[r²SCAN] Cs2NaVO4 (space group P21/m, no. 11): rms displacement along one axis at 0 K (Cs) = 0.047 Å, rms displacement along one axis at 0 K (Na) = 0.065 Å, rms displacement along one axis at 0 K (V) = 0.042 Å, rms displacement along one axis at 0 K (O) = 0.070 Å
[r²SCAN] Y6N5 (space group C2/m, no. 12): rms displacement along one axis at 0 K (Y) = 0.034 Å, rms displacement along one axis at 0 K (N) = 0.057 Å
[r²SCAN] La2YScS6 (space group P21/c): rms displacement along one axis at 0 K (La) = 0.040 Å, rms displacement along one axis at 0 K (Y) = 0.039 Å, rms displacement along one axis at 0 K (Sc) = 0.046 Å, rms displacement along one axis at 0 K (S) = 0.054 Å
[r²SCAN] Hf3Nb2Ga3 (space group P63/mcm, no. 193): rms displacement along one axis at 0 K (Hf) = 0.030 Å, rms displacement along one axis at 0 K (Nb) = 0.033 Å, rms displacement along one axis at 0 K (Ga) = 0.039 Å
[r²SCAN] OsSe2 (space group Pa-3): rms displacement along one axis at 0 K (Os) = 0.025 Å, rms displacement along one axis at 0 K (Se) = 0.033 Å
[r²SCAN] BiZnO3 (space group R3, no. 146): rms displacement along one axis at 0 K (Bi) = 0.031 Å, rms displacement along one axis at 0 K (Zn) = 0.045 Å, rms displacement along one axis at 0 K (O) = 0.060 Å
[r²SCAN] KCr5S8 (space group C2/m): rms displacement along one axis at 0 K (K) = 0.080 Å, rms displacement along one axis at 0 K (Cr) = 0.042 Å, rms displacement along one axis at 0 K (S) = 0.048 Å
[r²SCAN+U] FeGeMoO6 (space group P42nm, no. 102): rms displacement along one axis at 0 K (Fe) = 0.039 Å, rms displacement along one axis at 0 K (Ge) = 0.033 Å, rms displacement along one axis at 0 K (Mo) = 0.030 Å, rms displacement along one axis at 0 K (O) = 0.052 Å
[r²SCAN] TiRhAs (space group Pnma): rms displacement along one axis at 0 K (Ti) = 0.043 Å, rms displacement along one axis at 0 K (Rh) = 0.035 Å, rms displacement along one axis at 0 K (As) = 0.036 Å
[r²SCAN] BeSiAsP (space group I212121, no. 24): rms displacement along one axis at 0 K (Be) = 0.066 Å, rms displacement along one axis at 0 K (Si) = 0.046 Å, rms displacement along one axis at 0 K (As) = 0.038 Å, rms displacement along one axis at 0 K (P) = 0.046 Å
[r²SCAN+rVV10] GeTe2F12 (space group Pnnm, no. 58): rms displacement along one axis at 0 K (Ge) = 0.040 Å, rms displacement along one axis at 0 K (Te) = 0.041 Å, rms displacement along one axis at 0 K (F) = 0.071 Å
[r²SCAN] LaRh2B2C (space group I4/mmm, no. 139): rms displacement along one axis at 0 K (La) = 0.035 Å, rms displacement along one axis at 0 K (Rh) = 0.034 Å, rms displacement along one axis at 0 K (B) = 0.060 Å, rms displacement along one axis at 0 K (C) = 0.057 Å
[r²SCAN+U] CoVO3 (space group P-1, no. 2): rms displacement along one axis at 0 K (Co) = 0.040 Å, rms displacement along one axis at 0 K (V) = 0.038 Å, rms displacement along one axis at 0 K (O) = 0.053 Å
[r²SCAN] ordered Cd0.5Zn0.5O (space group P3m1, no. 156): rms displacement along one axis at 0 K (Cd) = 0.043 Å, rms displacement along one axis at 0 K (Zn) = 0.044 Å, rms displacement along one axis at 0 K (O) = 0.057 Å
[r²SCAN] Ba2BN2F (space group Pnma, no. 62): rms displacement along one axis at 0 K (Ba) = 0.040 Å, rms displacement along one axis at 0 K (B) = 0.061 Å, rms displacement along one axis at 0 K (N) = 0.071 Å, rms displacement along one axis at 0 K (F) = 0.067 Å
[r²SCAN+rVV10] RhGeTe3 (space group R-3, no. 148): rms displacement along one axis at 0 K (Rh) = 0.036 Å, rms displacement along one axis at 0 K (Ge) = 0.044 Å, rms displacement along one axis at 0 K (Te) = 0.038 Å